* BaCe2ZnP4 [Cmcm, no. 63]: r2SCAN+rVV10 atomic volume 24.8 A^3/atom